Computed values

DFT (LDA) run on Sb2SeTe2 (R3m), two-dimensional (2D) nanosheet, 1 layer thick finished: formation energy from the elements = -0.08 eV atom⁻¹
SevenNet-0+D3(BJ) (machine-learned potential) run on cubic zirconium oxysulfide finished: formation energy from the elements = -2.58 eV atom⁻¹